DFT results

a collision-limit estimate on ωB97M-V//PBE0-D3(BJ) with Lindemann falloff predicts that the gas-phase reaction BH2N(CH3)2 → BH2N(CH2)(CH3) + H (remark: not checked against measurements) has a log10 of an upper bound on the rate constant in s⁻¹ (300 °C, in 100 Pa of N2) of -18.3.
a collision-limit estimate on ωB97M(2)//PBE0-D3(BJ) with Lindemann falloff gives the gas-phase reaction CH3C(CH3)NC(CH3)O → CH3C(CH3)N + CH3CO (remark: not checked against measurements) a log10 of an upper bound on the rate constant in s⁻¹ (300 °C, in 100 Pa of N2) of -10.0.
a collision-limit estimate on PBE0-D3(BJ) with Lindemann falloff gives the gas-phase reaction PtO → Pt + O (remark: not checked against measurements; spin-orbit coupling is treated only roughly; a ground state's spin is unsure) a log10 of an upper bound on the rate constant in s⁻¹ (300 °C, in 100 Pa of N2) of -24.5.
a collision-limit estimate on ωB97M-V//PBE0-D3(BJ) with Lindemann falloff gives the gas-phase reaction ZnI2 → ZnI + I (remark: not checked against measurements) a log10 of an upper bound on the rate constant in s⁻¹ (300 °C, in 100 Pa of N2) of -16.0.
a collision-limit estimate on ωB97M-V//PBE0-D3(BJ) with Lindemann falloff gives the gas-phase reaction Rh(EtCp)(cod) → Rh(EtCp) + cod (cod: 1,5-cyclooctadiene) (remark: not checked against measurements; unsure, as CCSD(T) disagrees; the products need a change of spin) a log10 of an upper bound on the rate constant in s⁻¹ (300 °C, in 100 Pa of N2) of -9.0.
a collision-limit estimate on ωB97M-V//PBE0-D3(BJ) with Lindemann falloff predicts that the gas-phase reaction RuO2 → RuO + O (remark: not checked against measurements; spin-orbit coupling is treated only roughly; the products need a change of spin) has a log10 of an upper bound on the rate constant in s⁻¹ (300 °C, in 100 Pa of N2) of -36.8.
a collision-limit estimate on ωB97M(2)//PBE0-D3(BJ) with Lindemann falloff gives the gas-phase reaction CH3NCO → CH3 + NCO (remark: not checked against measurements) a log10 of an upper bound on the rate constant in s⁻¹ (300 °C, in 100 Pa of N2) of -18.1.
a collision-limit estimate on CCSD(T)//PBE0-D3(BJ) with Lindemann falloff gives the gas-phase reaction CH3CH2CCH → CH2CCH + CH3 (remark: not checked against measurements) a log10 of an upper bound on the rate constant in s⁻¹ (300 °C, in 100 Pa of N2) of -11.4.
a collision-limit estimate on PBE0-D3(BJ) with Lindemann falloff gives the gas-phase reaction Al(dmap)Cl2 → Al(CH3NCH2CH(CH3)O)Cl2 + CH3 (dmap: 1-dimethylamino-2-propoxide) (remark: not checked against measurements) a log10 of an upper bound on the rate constant in s⁻¹ (300 °C, in 100 Pa of N2) of -8.9.
a collision-limit estimate on r2SCAN-D4//PBE0-D3(BJ) with Lindemann falloff predicts that the gas-phase reaction Ru(cymene)(chd) → Ru(cyclo[C(CH3)CHCHC(CHCH3)CHCH])(chd) + CH3 (chd: 1,3-cyclohexadiene, cymene: p-cymene) (remark: not checked against measurements) has a log10 of an upper bound on the rate constant in s⁻¹ (300 °C, in 100 Pa of N2) of -6.4.
a collision-limit estimate on r2SCAN-D4//PBE0-D3(BJ) with Lindemann falloff gives the gas-phase reaction Si(CH3)3(N(C(CH3)(NCH3))(CH3)) → Si(CH3)3(N(C(CH3)(N))(CH3)) + CH3 (remark: not checked against measurements) a log10 of an upper bound on the rate constant in s⁻¹ (300 °C, in 100 Pa of N2) of -7.5.
transition-state theory on PBE0-D3(BJ) with Lindemann falloff predicts that the gas-phase reaction Co(iPr-amd)2 → Co(iPr-amd)(CH3) + CH3CH(CH3)NCNCH(CH3)CH3 (iPr-amd: N,N'-diisopropylacetamidinate) (remark: the same calculation in ωB97M-V missed its lab check on main-group rates; the saddle lies below the separated products; a bond opens before this saddle, over an unknown barrier) has a log10 of an upper bound on the rate constant in s⁻¹ (300 °C, in 100 Pa of N2) of -7.7.
a collision-limit estimate on CCSD(T)//PBE0-D3(BJ) with Lindemann falloff predicts that the gas-phase reaction Al(dmap)(CH3)2 → Al(CH3NCH2CH(CH3)O)(CH3)2 + CH3 (dmap: 1-dimethylamino-2-propoxide) (remark: not checked against measurements) has a log10 of an upper bound on the rate constant in s⁻¹ (300 °C, in 100 Pa of N2) of -10.4.
a collision-limit estimate on ωB97M-V//PBE0-D3(BJ) with Lindemann falloff predicts that the gas-phase reaction Al(C2H5)Br2 → Al(C2H5)Br + Br (remark: not checked against measurements) has a log10 of an upper bound on the rate constant in s⁻¹ (300 °C, in 100 Pa of N2) of -21.0.
a collision-limit estimate on ωB97M-V//PBE0-D3(BJ) with Lindemann falloff gives the gas-phase reaction Al(CH3CH(CH2)CH3)2(EtCp) → Al(CH3CH(CH2)CH3)2 + EtCp (remark: not checked against measurements) a log10 of an upper bound on the rate constant in s⁻¹ (300 °C, in 100 Pa of N2) of -10.9.
a collision-limit estimate on ωB97M(2)//PBE0-D3(BJ) with Lindemann falloff predicts that the gas-phase reaction Al(CH3)2Br → Al(CH3)2 + Br (remark: not checked against measurements) has a log10 of an upper bound on the rate constant in s⁻¹ (300 °C, in 100 Pa of N2) of -24.4.